Calculated properties

Calculations on a Ge<sub>Si</sub> center in β-N<sub>4</sub>Si<sub>3</sub> (atoms exchanged with reservoirs of the pure elements) with r2SCAN with HSE06 band edges (remark: not checked against measurements) yield a formation energy with Fermi level in mid gap of 2.71 eV and a most stable charge with Fermi level in mid gap of 0.00 e. Calculations on an Al<sub>i</sub> center in GeSi<sub>3</sub> (space group P-4m2) (ordered structure, atoms exchanged with the bulk elements) with r2SCAN with HSE06 band edges (remark: a lower state may be missing; not checked against measurements) yield a formation energy with Fermi level in mid gap of 2.71 eV and a most stable charge with Fermi level in mid gap of 1 e.